GaN (space group P63mc), recoiling Ga atom, wurtzite structure, bonded to 4 N, 192-atom cell at 0 K, kicked about 3° off [000-1], 69° from pointing at a bonded neighbour, on a line that passes 0.2 Å from the N atom 3.2 Å ahead, one trajectory after a recoil of 51.4 eV / r²SCAN molecular dynamics / potential energy relative to the perfect crystal at 5.66 fs 2.14 eV / potential energy relative to the perfect crystal at 7.57 fs 3.23 eV / potential energy relative to the perfect crystal at 11.44 fs 6.42 eV / potential energy relative to the perfect crystal at 17.5 fs 19.43 eV / potential energy relative to the perfect crystal at 26.08 fs 30.28 eV / potential energy relative to the perfect crystal at 38.18 fs 17.48 eV
reaction HI* → H* + I* on Mo(110) precovered with 1.7 PhEt per nm², 1.75 nm² cell, PhEt: ethylbenzene / r²SCAN+rVV10//rev-vdW-DF2 (remark: not checked against measurements; the search may have missed a lower arrangement of the layer) / ΔE of reaction with adsorbates at infinite separation -2.76 eV
gas-phase dissociation CoCp(CO)(NCMe)⁻ (in loosely held pieces) → CoCp(NCMe)⁻ + CO, NCMe: acetonitrile / ωB97M-V//ωB97X-D3(BJ) (remark: not checked against measurements; the double hybrid and the other functionals disagree; the ion may have a lower form; spin-contaminated) / ΔE_diss(0 K) 0.89 eV
clean rutile TiO2(110), surface O atom (bonded to Mo of the adsorbate; 2.1 Å above the adsorbate-free surface's top heavy atom) beside reacted MoF6 (split into F4MoO (with O from the slab, on O and Ti) and 2 × F (on Ti)), coverage 0.87 × 10¹⁴ cm⁻² / PBEsol ΔSCF on r²SCAN+rVV10 geometries (remark: its lab check passed, but had no case like this; other products may be lower) / O 1s core ionization energy (relative to the vacuum level of the surface with no adsorbate, calibrated using one experimental peak) 536.49 eV / oxygen 1s core-electron binding energy shift (ΔCEBE) from the same level in the substrate 0.37 eV
F on N's site with added H near the interface of Si3N4 on the polar faces of GaN, 3.2 Å into the GaN from interface 1, the Ga face, (0001), of GaN against Si3N4 / r²SCAN (remark: one site in one model; not checked against measurements) / final-minus-initial energy of the passivation reaction, exchanging atoms with molecular H2, at EF = Ev + Eg/2 of GaN 0.51 eV
β-Si3N4(0001) with surface densities of 6.0 nm⁻² for NH2 and 6.0 nm⁻² for NH, band of the N-N stretch of NH2 bonded to N (one mode per cell) at the reacting site after the step N-MoF5* + N2H4 → N-MoF4(NHNH2)* + HF (earlier: MoF6 binds at N-H and loses F as HF; one surface proton had also moved), 1.5 nm² surface cell / r²SCAN+rVV10 (remark: such values missed their lab check in r2SCAN+rVV10; the product may have lower forms) / harmonic frequency ω 1207 cm-1
Ge4Se3S (space group P-1), Gd on Ge's site, an ordered alloy, on the 2i site with 1 S + 2 Se neighbours at a mean 2.53 Å / r²SCAN+rVV10 / Q_Bader(Gd), q = +1 1.86 e
surface reaction Al(CH3)3* + NiCl2* ⟶ Al(CH3)3Cl* + NiCl* on the Al-terminated Ni2Al3(10-11) slab / rev-vdW-DF2 (remark: further bonds break past the saddle) / r(Ni···Cl) of the scissile bond in the transition structure 3.04 Å / Al-Cl bond length in the transition state (forming bond) 3.53 Å / imaginary frequency of the transition state (magnitude, rigid slab) 70 cm-1 / net Bader charge on the adsorbate in the activated complex -3.37 e / change in forward activation energy on including zero-point energy 0.00 eV
amorphous indium gallium oxide with an atomic In:Ga ratio of 3:1, O atom (of a hydroxyl; neighbours In at 2.20 Å (which has 5 O), In at 2.24 Å (6 O), In at 2.27 Å (6 O); H at 1.017 Å; 1.02 Å from the defect) at an O vacancy holding two H (charge +2; as one H on metal and a hydroxyl; the missing O was bonded to 4 In; nearest metals In at 2.2 Å, In at 2.2 Å, In at 2.2 Å, In at 2.7 Å and In at 3.8 Å) / HSE06 ΔSCF on r²SCAN geometries (remark: a learned potential made the glass; without the cell's charged background, about 0.2 eV higher per unit of positive charge) / ΔEB(O 1s) with respect to the pristine-film O average 1.14 eV
interstitial In near the interface of amorphous HfO2 on amorphous InGaZn4O7, 2.7 Å into the amorphous HfO2 from interface 1, bonded to 5 O at charge +3, bonded to 2 Hf + 3 O at charge +1 / HISS (remark: one site in one model; one charge is only metastable; not converged with the cell's size; the same calculation in HSE06 missed its lab check) / ε(+3/+2) − E_VBM, a-InGaZn4O7 5.47 eV / ε(+3/+1) − E_VBM, a-InGaZn4O7 4.34 eV
clean Co(0001) single-crystal surface, ordered monolayer of the thiol C6H5F9S (R-SH → RS* + ½ H2, R = 1H,1H,2H,2H-perfluorohexyl), 2.72 × 10¹⁴ molecules/cm², 1 per cell / r²SCAN+rVV10 on rev-vdW-DF2 geometries (remark: this kind of calculation missed its lab check; such changes were mostly too negative) / change in work function after coating (Δφ) -0.93 eV
Ti (space group P63/mmc), isolated 0.76 nm thick (10-10) slab, 6 atomic planes, top and bottom Ti-terminated and truncated 0.85 Å above the next plane, [1-210] transport at 300 K / RPBE on rescaled r²SCAN geometries (remark: not checked against measurements; a lower magnetic state may have been missed; the relaxation wasn't fully converged; functionals differ widely on its moments) / ballistic conductance normalised to width 8.49 G₀/nm / area-specific ballistic conductance G_bal/A 0.853 ×10¹⁵ S/m² / ballistic conductance per unit area relative to bulk 1.38 / σ/σ_bulk (same constant τ) 1.12 / majority-spin fraction of the ballistic conductance 64 %
3C-GaP, gallium-site ruthenium (RuGa), q = +1, n_def = 1 × 10²⁰ cm⁻³, no scattering by free carriers / r²SCAN + T-matrix and Boltzmann transport (remark: this method missed its lab check on dopants that give free carriers) / phonon thermal conductivity at 300 K with the defect's mass mismatch but unchanged force constants 75.6 W/(m K)
clean Rh(111) single-crystal surface, ordered monolayer of the phosphonic acid C11H26NO3P (R-PO(OH)2 → RPO3H* + ½ H2, R = 11-aminoundecyl), 4.02 × 10¹⁴ molecules/cm², 1 per cell / optB88-vdW on rev-vdW-DF2 geometries (remark: not checked against measurements) / per-molecule reaction energy ΔEr (from the uncoated surface and gaseous reactant, ΔEr < 0 favorable) -2.97 eV
amorphous phase of Al3O3N, reaction Al-N + NH3 → Al-NH2 + H-N of one molecule with one Al-N bond, at one bond of length 2.04 Å chosen for a low saddle-point energy, nearest neighbours 1 O and 3 N for the attacked Al and 4 Al for the leaving N (at 107°, 110° and 112° relative to the bond) / r²SCAN+rVV10 (remark: barely checked against measurements; a learned potential made the glass; other bonds change too; probably about 0.2 eV too low, to judge by coupled cluster on molecules; the search is unsure in glasses with a metal) / relative TS energy ΔETS (w.r.t. the gas-phase reactant and guest-free glass) 1.10 eV
hydrogen-terminated silicon (111) with one Si-H bond per top-layer atom, etch step (*Si)2SiI2 + I2(g) → (*Si)SiI3 + *SiI (I2 breaking the Si-Si back bond; once the site has reacted with 1 HI), cell area 1.15 nm² / HSE06-D3(BJ)//r²SCAN+rVV10 (remark: its k-points omit Γ, so the gap may be too wide) / calculated thin-slab energy gap before the reaction step, taking surface states into account 1.89 eV / vacuum-referenced highest occupied eigenvalue of the slab prior to the step -5.62 eV / lowest unoccupied level of the slab relative to the vacuum level before reaction -3.73 eV